Si2N2O (Cmc21), Al on Si's site next to B on Si's site, charge +1, spin 3/2, about C1 symmetry, nucleus: O with 2 Si at 1.60 to 1.64 Å, 4.62 Å from the atom with the most spin by r2SCAN on HSE06 geometries (remark: in a test radical the isotropic part was over 25% off the all-electron value) -> ¹⁷O A_iso -3.92 MHz, anisotropic ¹⁷O hyperfine coupling constant b (A∥ = a + 2b) -2.03 MHz
monoclinic ZrO2 (P21/c), C on O's site next to Ge on Zr's site, charge -1, spin 1/2, on the O site with 4 Zr at a mean 2.21 Å, about C1 symmetry, nucleus: O with 3 Zr at 2.05 to 2.17 Å, 3.09 Å from the atom with the most spin by r2SCAN on HSE06 geometries (remark: this charge is never the stable one; in a test radical the isotropic part was over 25% off the all-electron value) -> ¹⁷O A_iso -7.81 MHz, anisotropic ¹⁷O hyperfine coupling constant b (A∥ = a + 2b) -3.59 MHz
hafnium zirconate (Pc), aluminum substituting for zirconium complexed with fluorine substituting for oxygen (Al_Zr–F_O), polar orthorhombic phase, Hf and Zr in alternate (001) planes, charge -1, spin 1/2, on the O site with 1 Hf and 2 Zr at a mean 2.11 Å, about C1 symmetry, nucleus: O with 2 Zr at 2.11 to 2.31 Å and 2 Hf at 2.13 to 2.18 Å, 2.31 Å from the atom with the most spin by DD-PBE0 on HSE06 geometries -> ¹⁷O A_iso -8.46 MHz, anisotropic ¹⁷O hyperfine coupling constant b (A∥ = a + 2b) -6.17 MHz, nuclear quadrupole coupling constant of ¹⁷O -1.03 MHz, atomic spin population (Voronoi partitioning) 0.079 electrons
rutile GeO2 (P42/mnm), vacancy of O next to a vacancy of O, charge +1, spin 1/2, about C2h symmetry, nucleus: O with 3 Ge at 1.85 to 1.95 Å, 3.14 Å from the atom with the most spin, mean of 4 alike by DD-PBE0 on HSE06 geometries -> ¹⁷O A_iso -10.4 MHz, anisotropic ¹⁷O hyperfine coupling constant b (A∥ = a + 2b) -1.92 MHz, nuclear quadrupole coupling constant of ¹⁷O 7.33 MHz, atomic spin population (Voronoi partitioning) 0.016 electrons
magnesium monoxide (Fm-3m), gallium substituting for magnesium complexed with gallium substituting for magnesium (Ga_Mg–Ga_Mg), charge -1, spin 1/2, about C2h symmetry, nucleus: O with 5 Mg at 2.07 to 2.14 Å and 1 Ga at 2.16 Å, 2.16 Å from the atom with the most spin, mean of 2 alike by r2SCAN on HSE06 geometries (remark: this charge is never the stable one; in a test radical the isotropic part was over 25% off the all-electron value) -> ¹⁷O A_iso -48.5 MHz, anisotropic ¹⁷O hyperfine coupling constant b (A∥ = a + 2b) -5.89 MHz
monoclinic HfO2 (P21/c), Ba on Hf's site next to S on O's site, charge +1, spin 1/2, on the O site with 3 Hf at a mean 2.08 Å, about C1 symmetry, nucleus: O with 3 Hf at 2.04 to 2.13 Å, 2.46 Å from the atom with the most spin by PBEsol on HSE06 geometries (remark: this charge is never the stable one) -> ¹⁷O A_iso -22.1 MHz, anisotropic ¹⁷O hyperfine coupling constant b (A∥ = a + 2b) -15.7 MHz, nuclear quadrupole coupling constant of ¹⁷O 1.18 MHz, atomic spin population (Voronoi partitioning) 0.102 electrons
α-aluminum(III) oxide (R-3c), zirconium substituting for aluminum complexed with a hydrogen interstitial defect (Zr_Al–H_i), charge -2, spin 1, about C3 symmetry, nucleus: O with 4 Al at 1.84 to 2.00 Å, 3.21 Å from the atom with the most spin, mean of 3 alike by DD-PBE0 on HSE06 geometries -> ¹⁷O A_iso -8.80 MHz, anisotropic ¹⁷O hyperfine coupling constant b (A∥ = a + 2b) -0.87 MHz, nuclear quadrupole coupling constant of ¹⁷O 2.25 MHz, atomic spin population (Voronoi partitioning) 0.026 electrons
monoclinic gallium sesquioxide, molybdenum substituting for gallium (Mo_Ga), charge +2, spin 1/2, on the Ga site with 6 O at a mean 2.00 Å, about Cs symmetry, nucleus: O with 2 Ga at 1.89 to 2.07 Å and 1 Mo at 1.91 Å, 1.91 Å from the atom with the most spin, mean of 2 alike by r2SCAN on HSE06 geometries (remark: in a test radical the isotropic part was over 25% off the all-electron value) -> ¹⁷O A_iso -3.00 MHz, anisotropic ¹⁷O hyperfine coupling constant b (A∥ = a + 2b) -7.95 MHz
bixbyite diindium trioxide, gallium substituting for indium complexed with an oxygen self-interstitial (Ga_In–O_i), charge +1, spin 1/2, on the In site with 6 O at a mean 2.19 Å, about C1 symmetry, nucleus: O with 1 Ga at 1.96 Å and 3 In at 2.18 to 2.29 Å, 2.57 Å from the atom with the most spin by r2SCAN on HSE06 geometries (remark: in a test radical the isotropic part was over 25% off the all-electron value) -> ¹⁷O A_iso -7.47 MHz, anisotropic ¹⁷O hyperfine coupling constant b (A∥ = a + 2b) -6.80 MHz
rutile titanium(IV) oxide, osmium substituting for titanium (Os_Ti), charge +2, spin 1, about C2h symmetry, nucleus: O with 3 Ti at 1.90 to 1.97 Å, 5.44 Å from the atom with the most spin, mean of 2 alike by r2SCAN on HSE06 geometries (remark: in a test radical the isotropic part was over 25% off the all-electron value) -> ¹⁷O A_iso -1.14 MHz, anisotropic ¹⁷O hyperfine coupling constant b (A∥ = a + 2b) -0.09 MHz
cubic yttrium sesquioxide (Ia-3), zirconium substituting for yttrium complexed with a hydrogen interstitial defect (Zr_Y–H_i), charge -1, spin 1/2, on the Y site with 6 O at a mean 2.28 Å, about C1 symmetry, nucleus: O with 1 Zr at 2.18 Å and 3 Y at 2.25 to 2.30 Å, 2.18 Å from the atom with the most spin by r2SCAN on HSE06 geometries (remark: in a test radical the isotropic part was over 25% off the all-electron value) -> ¹⁷O A_iso -11.8 MHz, anisotropic ¹⁷O hyperfine coupling constant b (A∥ = a + 2b) -4.09 MHz
hexagonal lanthanum sesquioxide, manganese substituting for lanthanum (Mn_La), charge -1, spin 5/2, about C3v symmetry, nucleus: O with 1 Mn at 2.15 Å and 3 La at 2.33 Å, 2.15 Å from the atom with the most spin by r2SCAN on HSE06 geometries (remark: in a test radical the isotropic part was over 25% off the all-electron value) -> ¹⁷O A_iso -8.92 MHz, anisotropic ¹⁷O hyperfine coupling constant b (A∥ = a + 2b) -1.23 MHz
tetragonal SrTiO3 (I4/mcm), Ir on Ti's site, charge 0, spin 1/2, about C1 symmetry, nucleus: O with 2 Ti at 1.89 to 2.03 Å and 2 Sr at 2.67 to 2.69 Å, 4.26 Å from the atom with the most spin by HSE06 (remark: some of the distortion may be the host's own) -> ¹⁷O A_iso -1.14 MHz, anisotropic ¹⁷O hyperfine coupling constant b (A∥ = a + 2b) -1.24 MHz, nuclear quadrupole coupling constant of ¹⁷O -1.07 MHz, quadrupolar asymmetry parameter η_Q 0.06, atomic spin population (Voronoi partitioning) 0.007 electrons, p-orbital spin population in the atom's PAW sphere 0.006 electrons
hafnium(IV) silicate (I4_1/amd), antisite silicon on the hafnium sublattice complexed with antisite silicon on the hafnium sublattice (Si_Hf–Si_Hf), charge +2, spin 1, about C1 symmetry, nucleus: O with 1 Si at 1.63 Å and 2 Hf at 2.12 to 2.33 Å, 4.45 Å from the atom with the most spin by HSE06 -> ¹⁷O A_iso -5.67 MHz, anisotropic ¹⁷O hyperfine coupling constant b (A∥ = a + 2b) -5.18 MHz, nuclear quadrupole coupling constant of ¹⁷O -2.59 MHz, quadrupolar asymmetry parameter η_Q 0.80, atomic spin population (Voronoi partitioning) 0.057 electrons, s contribution to the site's PAW-sphere spin magnetisation 0.002 electrons
ZrSiO4 (I41/amd), N on O's site, charge +3, spin 1, about C1 symmetry, nucleus: O with 1 Si at 1.63 Å and 2 Zr at 2.12 to 2.27 Å, 2.91 Å from the atom with the most spin by DD-PBE0 on HSE06 geometries (remark: this charge is never the stable one; a lower, rearranged state exists) -> ¹⁷O A_iso -1.71 MHz, anisotropic ¹⁷O hyperfine coupling constant b (A∥ = a + 2b) -1.04 MHz, nuclear quadrupole coupling constant of ¹⁷O -2.79 MHz, atomic spin population (Voronoi partitioning) 0.009 electrons
rutile SnO2 (P42/mnm), Al on Sn's site next to F on O's site, charge +1, spin 1/2, about Cs symmetry, nucleus: O with 1 Al at 1.93 Å and 2 Sn at 2.09 to 2.11 Å, 2.66 Å from the atom with the most spin, mean of 2 alike by PBEsol on HSE06 geometries -> ¹⁷O A_iso -4.21 MHz, anisotropic ¹⁷O hyperfine coupling constant b (A∥ = a + 2b) -13.2 MHz, nuclear quadrupole coupling constant of ¹⁷O 4.78 MHz, atomic spin population (Voronoi partitioning) 0.086 electrons
indium gallium zinc oxide (P2/m), nitrogen substituting for oxygen complexed with tungsten substituting for indium (N_O–W_In), Ga and Zn ordered in rows, charge +1, spin 1/2, on the In site with 6 O at a mean 2.19 Å and the O site with 1 Ga and 3 In at a mean 2.15 Å, about Cs symmetry, nucleus: O with 1 W at 2.02 Å, 1 Zn at 2.04 Å and 2 In at 2.22 to 2.23 Å, 2.02 Å from the atom with the most spin, mean of 2 alike by r2SCAN on HSE06 geometries (remark: sensitive to the k-mesh; in a test radical the isotropic part was over 25% off the all-electron value) -> ¹⁷O A_iso -9.54 MHz, anisotropic ¹⁷O hyperfine coupling constant b (A∥ = a + 2b) -3.75 MHz
wurtzite ZnO (P63mc), Cu on Zn's site next to Mg on Zn's site, charge 0, spin 1/2, about C1 symmetry, nucleus: O with 1 Mg at 1.95 Å, 1 Cu at 1.97 Å and 2 Zn at 1.97 to 1.98 Å, 1.97 Å from the atom with the most spin by r2SCAN on HSE06 geometries (remark: in a test radical the isotropic part was over 25% off the all-electron value) -> ¹⁷O A_iso -13.7 MHz, anisotropic ¹⁷O hyperfine coupling constant b (A∥ = a + 2b) -9.32 MHz